Computed values

crystal & space group & system & theory & remark & result \\
\hline
monoclinic Zr$_2$Ta$_2$WC$_5$ & Cm, monoclinic & - & DFT-PBEsol & - & mean density of states in a window of roughly ±0.4 eV centred on E$_F$ 0.298 states/eV per atom \\
trigonal Sr$_3$Cu$_2$Zn$_2$As$_4$ & P-3m1, trigonal & $\mathrm{Vac_{As}}^{0}$ center (4-fold site), 33-atom host supercell & DFT (r2SCAN) & - & mean density of states in a window of roughly ±0.4 eV centred on E$_F$ 0.157 states/eV per atom \\
Sr4GaSi3 & Pmm2 & - & DFT (r2SCAN) & doubtful: the average over energy may be far from the value at the Fermi level itself, and can even change the other way & mean density of states in a window of roughly ±0.4 eV centred on E$_F$ 0.326 states/eV per atom \\
rhombohedral Ta$_2$CrCo$_3$ & R-3m, rhombohedral & - & mBEEF & - & mean density of states in a window of roughly ±0.4 eV centred on E$_F$ 1.117 states/eV per atom \\
tetragonal InGe & P4/mmm, tetragonal & - & r²SCAN-L & - & mean density of states in a window of roughly ±0.4 eV centred on E$_F$ 0.499 states/eV per atom \\
rock-salt ScS & Fm-3m & - & DFT (LDA) & - & mean density of states in a window of roughly ±0.4 eV centred on E$_F$ 0.565 states/eV per atom \\
orthorhombic V$_5$PtC$_2$ & Immm, orthorhombic & - & DFT-PBEsol & - & mean density of states in a window of roughly ±0.4 eV centred on E$_F$ 0.867 states/eV per atom; Hill-averaged shear modulus G$_H$ 90.43 GPa; Young's modulus (Voigt–Reuss–Hill average) 243.3 GPa; Voigt-Reuss-Hill Poisson ratio ν$_{VRH}$ 0.345; longitudinal acoustic velocity (polycrystalline average) 6.602 km/s; isotropic aggregate V$_S$ 3.209 km/s \\
Zr6Sn2O & P4/mnc & neutral Sn vacancy, 36-atom cell & HSE12 & - & mean density of states in a window of roughly ±0.4 eV centred on E$_F$ 0.511 states/eV per atom \\
triclinic Mg$_{13}$Ag$_2$ & P-1, triclinic & - & hybrid DFT (HSE06) & - & mean density of states in a window of roughly ±0.4 eV centred on E$_F$ 0.309 states/eV per atom \\
Au3Ag7 & P-1 & Ni substituting for Au (next to 10 Ag and 2 Au), 1 in 9 & DFT-PBEsol & - & mean density of states in a window of roughly ±0.4 eV centred on E$_F$ 0.291 states/eV per atom \\
La3Ag3Zn8 & C2/m & Ba substituting for La (site 1 of 2), 1 in 6 & DFT (r2SCAN) & - & mean density of states in a window of roughly ±0.4 eV centred on E$_F$ 0.494 states/eV per atom \\
Cr3Si & Pm-3n & Fe substituting for Si, 25% Fe & DFT-PBEsol & - & mean density of states in a window of roughly ±0.4 eV centred on E$_F$ 0.853 states/eV per atom; spin polarization near the Fermi level 1.23 %; total spin moment m$_s$ of the cell 1.896 μ_B; largest atomic spin magnetic moment 1.395 μ_B \\